Simulation summary

Calculations on the reaction CH2OH* → CHOH* + H* on Al/Ir-terminated IrAl(110) with rev-vdW-DF2 yield a length of the breaking C-H bond in the transition state of 1.45 Å, a modulus of the imaginary harmonic frequency of the transition structure on a rigid slab of 658 cm-1, a Bader charge on the adsorbate in the transition state (net) of -0.44 e and a ZPE difference between transition state and initial state of -0.14 eV.
Calculations on the electron-induced heterolytic cleavage AlOCl2 → AlOCl⁺ + Cl⁻ in the gas phase with PBE0-D3(BJ)//ωB97X-D3(BJ) (remark: not checked against measurements) yield a thermochemical threshold at 0 K of 9.66 eV.
Calculations on the band of the symmetric Si-C stretch of CH3 bonded to Si (one mode per cell) at the reacting site after the step O-H* + SiMe3(NMe2) → O-SiMe3* + HNMe2 on hydroxylated m-HfO2(001) surface at a bridging OH coverage of 7.6 nm⁻² (1.1 nm² supercell) with rev-vdW-DF2 (remark: such values missed their lab check in r2SCAN+rVV10; the product may have lower forms) yield a harm. freq. of 603 cm-1.
Calculations on the point defect Cl_{i} in c-indium oxide with G0W0 from r2SCAN + r2SCAN relaxation energies (remark: a lower state may be missing; a charge may not be stable; the host's gap may be too narrow; not converged with the cell's size; not checked against measurements) yield a charge-state transition level (0/−) referenced to the VBM of 1.62 eV.
With r2SCAN+rVV10, we obtain for Hf0.5Zr0.5O2 (polar orthorhombic Pca2₁) doped with Ba on 6.25% of the cation sublattice and charge-balanced by vacancies on 3.12% of O sites ((111) film, equibiaxial strain +2%, one SQS realization, cell contents Hf15Zr15Ba2O62) (remark: the polar phase is strongly distorted) a density of 7.958 g/cm^3 and an effective polar phonon wavenumber of 256 cm-1.
With PW6B95-D3(BJ)//ωB97X-D3(BJ), we obtain for the SiH(CH3)2 + HBr abstraction channel of the gas-phase Br + SiH2(CH3)2 reaction a molar reaction enthalpy Δ_rH at T = 298 K of 24.5 kJ/mol.
With r²SCAN, we obtain for an In atom (neighbours O at 2.07, 2.11, 2.14, 2.17 and 2.20 Å; nearest metal Zn at 3.06 Å; 2.31 Å from the defect) at an O vacancy (charge +2; the missing O was bonded to 2 In, 1 Ga and 1 Zn; nearest metals In at 2.3 Å, Zn at 2.4 Å, In at 2.5 Å, Ga at 2.8 Å and Zn at 3.3 Å) in amorphous form of InGaZnO4 (remark: such values missed their lab check, which had only other elements; a learned potential made the glass) a ¹¹⁵In quadrupole coupling C_Q (eQV_zz/h) of 156 MHz and a quadrupole asymmetry parameter η of 0.15.
With optB88-vdW//PBE0-D3(BJ), we obtain for the gas-phase reaction CHCCHCCF2 → CHCCHCCF + F (remark: not checked against measurements) an enthalpy change for the reaction at 298 K of 467.6 kJ/mol.
With transition-state theory with Eckart tunneling on PBE0-D3(BJ)//ωB97X-D3(BJ) (ωB97X-V for some structures), we obtain for the gas-phase reaction Ru(tmm)(CO)2 + C6H5OH → RuH(OC6H5)(tmm)(CO)2 (second reactant: a molecular model of a phenolic hydroxyl; surface modeled: an oxidised carbon mask, or a resist; tmm: trimethylenemethane) (remark: not checked against measurements; in ωB97M-V at 300 °C it's limited by the product's own Gibbs energy, so only an upper bound; a species has a lower, rearranged form; a lower saddle may exist; needs a change of spin, so may be far slower; a species is a high-lying triplet, not what would really form) a decadic logarithm of the infinite-pressure rate coefficient in cm³ s⁻¹ molecule⁻¹ for the singlet route at 100 °C of -33.8, a decadic logarithm of the infinite-pressure rate coefficient in cm³ s⁻¹ molecule⁻¹ for the singlet route at 200 °C of -29.6, a decadic logarithm of the infinite-pressure rate coefficient in cm³ s⁻¹ molecule⁻¹ for the singlet route at 300 °C of -26.7 and a decadic logarithm of the infinite-pressure rate coefficient in cm³ s⁻¹ molecule⁻¹ for the singlet route at 400 °C of -24.7.
With harmonic transition-state theory on rev-vdW-DF2, we obtain for the reaction W((CH3)3CN)2(N(CH3)2)2* → W((CH3)3CN)2(N(CH3)2)* + N(CH3)2* on Si-terminated tetragonal WSi2(112) (remark: this method missed its lab check on barriers) a log10 of the forward rate coefficient in s⁻¹ at 200 °C of 7.0, a log10 of the forward rate coefficient in s⁻¹ at 300 °C of 8.1, a log10 of the forward rate coefficient in s⁻¹ at 400 °C of 8.9, a log10 of the reverse rate coefficient in s⁻¹ per surface site at 300 °C, for unit coverages of the reacting species of -6.7 and a reactive sticking coefficient at 300 °C (log10) of 0.0.
With optB88-vdW//r2SCAN+rVV10, we obtain for the reaction MoCp2H2 → MoH(C5H5)2* + H* (MoCp2H2 = bis(cyclopentadienyl)dihydridomolybdenum) on clean Mo(110) (1.12 nm² surface unit cell) (remark: r2SCAN+rVV10 missed its lab check on barriers; a lower path may exist; the saddle may be that of another motion) an energy of the transition state with respect to the separated reactants of -2.75 eV.
Calculations on a Zn atom (neighbours O at 1.91, 1.96, 2.11 and 2.13 Å; H at 1.68 Å; nearest metal Ga at 2.89 Å; 1.68 Å from the defect) at interstitial H (charge 0; as H on metal; nearest metals Zn at 1.7 Å, Ga at 2.0 Å, In at 2.9 Å, In at 3.0 Å and Ga at 3.2 Å) in a-InGaZnO (In:Ga:Zn = 2:1:2) with HSE06 on r2SCAN geometries (remark: a learned potential made the glass; the structure isn't a minimum in HSE06; the isotropic part lacks core polarization; this form is never the stable one in HSE06) yield an A_iso(⁶⁷Zn) of -8.9 MHz, a smallest-magnitude principal value of the ⁶⁷Zn hyperfine tensor of 12.4 MHz, a ⁶⁷Zn hyperfine principal value (intermediate in magnitude) of -13.5 MHz and a ⁶⁷Zn hyperfine tensor eigenvalue of greatest magnitude of -25.6 MHz.